Q: What does r2SCAN+rVV10 give for the reaction Te-O + H2O → Te-OH + H-O of one molecule with one Te-O bond in amorphous TeO2 (at one 2.02 Å bond picked as typical, with the attacked Te bonded to 4 O, and the leaving O to 2 Te at an angle of 119° to the bond, with the molecule beside it, before it reacts) (remark: a learned potential made the glass)?
A: The Te–O distance (attacked atom to leaving atom) is 2.02 angstrom, the distance of the molecule's oxygen atom from the attacked tellurium atom is 2.35 angstrom, the separation of the migrating hydrogen from the molecule-derived oxygen is 0.98 angstrom and the r(leaving O···transferred H) is 2.43 angstrom.